{"formula": "Ti2CoNiSi2", "sg": "P21/m", "xc": "PBE", "average distance between Co and its 4 nearest neighbours [Å]": 2.301}